Calculated properties

## FeNiAs (P31m)
PBEsol+DMFT results
remark: not the ground state
largest paramagnetic-state d-shell local moment at long times: 1.763 Bohr magnetons
maximum short-time (τ = 0) d-shell moment: 2.328 Bohr magnetons

## Sc4Ti4Si3Ge (I4mm)
r2SCAN results
density of states within about 0.4 eV of the Fermi energy: 0.799 states/eV per atom
formation energy referenced to the P4/nmm phases of ScTiSi and ScTiGe: -0.129 meV/atom

## Ca4MgAg (P4/mmm), In substituting for Mg (InMg), 25% In doping
r2SCAN results
a-axis lattice constant: 3.795 angstrom
c lattice constant: 13.59 angstrom
mean dopant-site bond length (CN = 12): 3.482 angstrom
change in cell volume per atom: -0.995 %

## Hf3ZrTi2Ni2 (I4mm)
PBEsol results
density of states within about 0.4 eV of the Fermi energy: 1.057 states/eV per atom
formation energy referenced to the P4/mmm phases of Hf2TiNi and Zr2TiNi: -0.274 meV/atom

## KCr4O8 (I4/m), neutral N interstitial defect (N_i), cell size N_atoms = 26
SOGGA results
density of states within about 0.4 eV of the Fermi energy: 0.351 states/eV per atom
spin polarisation near the Fermi level: 98.38 %
total magnetization of the cell: 17 Bohr magnetons
highest spin magnetic moment among all atomic sites: 2.258 Bohr magnetons

## Ge7S3SeTe3 (P1), Sn substituting for Ge (site 3 of 7), 1 in 14
optB86b-vdW results
calculated energy gap between occupied and unoccupied states: 0.000 eV

## MgHg2Te3 (Cmc21), (100) surface, 20.6 Å film
HISS results
calculated minimum vertical band gap: 1.799 eV

## Ca2MnBr6, 2D sheet
HISS results
VBM depth below vacuum: 8.18 eV

## CaLaAgSe3 (P2_1/m), (010) slab, 8.3 Å thick
HSE06 results
mean nearest-neighbour (NN) spacing: 2.712 angstrom
separation of the film's two opposite outermost atomic planes: 7.046 angstrom
separation of the closest pair of atoms: 2.490 angstrom

## Mo3Ge2Si4 (I4/mmm), (101) surface, 9.6 Å film
BEEF-vdW results
remark: doubtful: it includes the strain energy of another functional's geometry
surface formation energy: 2.35 J/m2

## Cd2HgSeTe2 (Cmc21), P substituting for Se, 1 in 6
HSE06 results
calculated largest gap near E_F: 0.944 eV
calculated energy gap between occupied and unoccupied states: 0.000 eV

## In3Se4 (R-3m), Mg substituting for In (MgIn) (3-fold site), 1/12 substitution
r2SCAN results
remark: doubtful: it includes the strain energy of another functional's geometry
substitution energy: -1.33 eV